Simulation summary

[HSE06 on r2SCAN+rVV10 geometries] antipolar orthorhombic (Pbca) HfO2 with Al on 6.25% of the cation sites and Mo on 3.12% of the cation sites, stress-free, one quasi-random Hf29Al2MoO64 cell (remark: not checked against measurements): top of the occupied states relative to that of the polar Pca2_1 phase, anion-aligned = -0.10 eV, ΔE_C relative to the polar Pca21 phase (aligned at the anions) = 0.00 eV
[HSE06 on r2SCAN+rVV10 geometries] antipolar o-Hf0.5Zr0.5O2 (Pbca) containing 3.12% La and 3.12% Gd on a cation basis plus compensating V_O on 1.56% of the O sublattice, stress-free, Hf15Zr15LaGdO63 SQS supercell, one configuration (remark: not checked against measurements; 4f levels left out): top of the occupied states relative to that of the polar Pca2_1 phase, anion-aligned = -0.09 eV, ΔE_C relative to the polar Pca21 phase (aligned at the anions) = 0.26 eV
[HSE06 on r2SCAN+rVV10 geometries] Ge,Sn co-doped antipolar orthorhombic Pbca ZrO2 with 6.25% Ge and 6.25% Sn on the cation sites, stress-free, Zr28Ge2Sn2O64 SQS supercell, one configuration (remark: not checked against measurements): top of the occupied states relative to that of the polar Pca2_1 phase, anion-aligned = 0.12 eV, ΔE_C relative to the polar Pca21 phase (aligned at the anions) = -0.34 eV
[HSE06 on r2SCAN+rVV10 geometries] La,W co-doped antipolar orthorhombic Pbca ZrO2 with 12.5% La and 6.25% W on the cation sites, stress-free, Zr26La4W2O64 SQS supercell, one configuration (remark: not checked against measurements): top of the occupied states relative to that of the polar Pca2_1 phase, anion-aligned = 0.06 eV, ΔE_C relative to the polar Pca21 phase (aligned at the anions) = -0.03 eV
[HSE06 on r2SCAN+rVV10 geometries] La-doped t-HfO2 (P42/nmc, 12.5% cation substitution, 3.12% of O sites vacant for charge compensation, dopants filling successive cation planes normal to the polar-phase c axis), no applied stress or strain, modeled with a Hf28La4O62 cell (remark: not checked against measurements; the polar phase is strongly distorted; the tetragonal cell is distorted, and is tetragonal only on average): top of the occupied states relative to that of the polar Pca2_1 phase, anion-aligned = -0.19 eV, ΔE_C relative to the polar Pca21 phase (aligned at the anions) = 0.32 eV
[HSE06 on r2SCAN+rVV10 geometries] tetragonal P42/nmc ZrO2 with Ba and W substituting 3.12% and 3.12% of the cations, respectively, stress-free, Zr30BaWO64 SQS supercell, one configuration (remark: not checked against measurements): top of the occupied states relative to that of the polar Pca2_1 phase, anion-aligned = -0.20 eV, ΔE_C relative to the polar Pca21 phase (aligned at the anions) = 0.36 eV
[HSE06 on r2SCAN+rVV10 geometries] tetragonal P42/nmc phase of HfO2 with Al (6.25% of cation sites) and Gd (6.25% of cation sites), charge-balanced by vacancies on 3.12% of the O sublattice, stress-free, Hf28Al2Gd2O62 SQS supercell, one configuration (remark: not checked against measurements; the polar phase is strongly distorted; the tetragonal cell is distorted, and is tetragonal only on average; 4f levels left out): top of the occupied states relative to that of the polar Pca2_1 phase, anion-aligned = -0.02 eV, ΔE_C relative to the polar Pca21 phase (aligned at the anions) = 0.11 eV
[HSE06 on r2SCAN+rVV10 geometries] tetragonal P42/nmc Hf0.5Zr0.5O2 with Sc and W substituting 6.25% and 3.12% of the cations, respectively, stress-free, Zr15Hf14Sc2WO64 SQS supercell, one configuration (remark: not checked against measurements): top of the occupied states relative to that of the polar Pca2_1 phase, anion-aligned = -0.16 eV, ΔE_C relative to the polar Pca21 phase (aligned at the anions) = 0.15 eV
[HSE06 on r2SCAN+rVV10 geometries] Sr,Nb co-doped antipolar orthorhombic Pbca HfO2 with 6.25% Sr and 12.5% Nb on the cation sites, stress-free, Hf26Nb4Sr2O64 SQS supercell, one configuration (remark: not checked against measurements): top of the occupied states relative to that of the polar Pca2_1 phase, anion-aligned = 0.47 eV, ΔE_C relative to the polar Pca21 phase (aligned at the anions) = -0.16 eV
[HSE06 on r2SCAN+rVV10 geometries] t-HfO2 (space group P42/nmc) with 3.12% of the anion sites occupied by Se, no applied stress or strain, modeled with a Hf32O62Se2 cell (remark: not checked against measurements; the tetragonal cell is distorted, and is tetragonal only on average): top of the occupied states relative to that of the polar Pca2_1 phase, anion-aligned = -0.47 eV, ΔE_C relative to the polar Pca21 phase (aligned at the anions) = 0.01 eV
[HSE06 on r2SCAN+rVV10 geometries] tetragonal P42/nmc HfO2 with Ca and Mo substituting 3.12% and 3.12% of the cations, respectively, stress-free, Hf30CaMoO64 SQS supercell, one configuration (remark: not checked against measurements): top of the occupied states relative to that of the polar Pca2_1 phase, anion-aligned = -0.18 eV, ΔE_C relative to the polar Pca21 phase (aligned at the anions) = 0.51 eV
[HSE06 on r2SCAN+rVV10 geometries] non-polar orthorhombic (Pbcn) Hf0.5Zr0.5O2 with Sr on 6.25% of the cation sites and Nb on 12.5% of the cation sites, stress-free, one quasi-random Hf13Zr13Nb4Sr2O64 cell (remark: not checked against measurements): top of the occupied states relative to that of the polar Pca2_1 phase, anion-aligned = -0.18 eV, ΔE_C relative to the polar Pca21 phase (aligned at the anions) = -0.02 eV
[HSE06 on r2SCAN+rVV10 geometries] scandium and tungsten co-doped HfO2, monoclinic P21/c polymorph, 6.25% and 3.12% of cation sites respectively, stress-free, Hf29Sc2WO64 SQS supercell, one configuration (remark: not checked against measurements): top of the occupied states relative to that of the polar Pca2_1 phase, anion-aligned = 0.04 eV, ΔE_C relative to the polar Pca21 phase (aligned at the anions) = -0.10 eV
[HSE06 on r2SCAN+rVV10 geometries] lanthanum-doped Hf0.75Zr0.25O2, antipolar orthorhombic phase (Pbca), 6.25% of cation sites doped, 1.56% of oxygen sites vacant as compensation, stress-free, Hf23Zr7La2O63 SQS supercell, one configuration (remark: not checked against measurements): top of the occupied states relative to that of the polar Pca2_1 phase, anion-aligned = -0.03 eV, ΔE_C relative to the polar Pca21 phase (aligned at the anions) = 0.09 eV
[HSE06 on r2SCAN+rVV10 geometries] monoclinic (P21/c) HfO2 with Sc on 6.25% of the cation sites and H on 3.12% of the anion sites, stress-free, one quasi-random Hf30Sc2O62H2 cell (remark: not checked against measurements): top of the occupied states relative to that of the polar Pca2_1 phase, anion-aligned = -0.03 eV, ΔE_C relative to the polar Pca21 phase (aligned at the anions) = -0.16 eV